Task: estimate the HSE06 result for La on Zr's site next to Sc on Hf's site in HfZrO4 (Pc) (an ordered alloy).
Answer: binding energy E_b (> 0 is attractive) for La_Zr^0 + Sc_Hf^0 ⇌ (La_Zr-Sc_Hf)^0 1.00 eV and binding energy E_b (> 0 is attractive) for La_Zr^- + Sc_Hf^- ⇌ (La_Zr-Sc_Hf)^2- -0.10 eV

Q: What does HSE06 give for Nb on Li's site in Li3NbO4 (I-43m)?
A: The trap level E_t − E_v (2-/3-) is 5.19 eV, the trap depth E_c − E_t (2-/3-) is 0.46 eV, the trap level E_t − E_v (3-/4-) is 5.49 eV and the trap depth E_c − E_t (3-/4-) is 0.15 eV.

Q: What does r²SCAN+rVV10 give for Ta2PdTe6 (C2/m)?
A: The monolayer thickness t (top to bottom atomic plane) is 4.16 Å, the bulk interlayer spacing is 6.75 Å and the shortest interatomic distance between layers is 3.79 Å.

Task: estimate the r2SCAN result for the (111) surface of Fe2AlB2 (Cmmm) (ending in B over Fe).
Answer: vacuum work function 4.87 eV

Task: estimate the r2SCAN result for a (101)-oriented surface of Cd2OSe (I-42d) (top layer half a plane of Cd, then Se).
Answer: surface energy γ 0.54 J m-2

Task: estimate the r²SCAN+rVV10 result for a randomly mixed alloy of Ge(Se0.375S0.625)2 (I-42d).
Answer: average nearest-neighbor distance d(Ge–Se) 2.36 Å and average nearest-neighbor distance d(Ge–S) 2.23 Å

Q: What does r2SCAN give for a (111)-oriented surface of MnV4Se8 (F-43m) (top layer Mn, then Se)?
A: The vacuum work function is 5.78 eV.

Q: What does HSE06 give for a (10-11)-oriented surface of K3Nb3O6(BO3)2 (P-62m) (top layer half a plane of NbO, then K, from the bulk band edges)?
A: The VBM depth below vacuum is 6.43 eV.

Task: estimate the HSE06 result for a (131)-oriented surface of scandium(III) sulfide (Sc2S3) (C2/m) (top layer Sc2S3, then Sc2S3, from the bulk band edges).
Answer: VBM depth below vacuum 6.06 eV

Task: estimate the HSE06 result for a (113)-oriented surface of Cu2MgSiSe2S2 (Fmm2) (top layer Se, then Si, from the bulk band edges).
Answer: EA 3.54 eV

Q: What does r2SCAN give for a (10-12)-oriented surface of LuCuSi (P63/mmc) (top layer CuSi, then 2 Lu)?
A: The out-of-plane displacement of outer copper atoms (positive away from the slab centre) is -0.73 Å and the out-of-plane displacement of outer silicon atoms (positive away from the slab centre) is -0.29 Å.

Q: What does r2SCAN give for the (010) surface of HfGe2 (Cmcm) (ending in Ge over Hf)?
A: The mean of the two principal surface stresses (tension positive) is 1.3 N/m.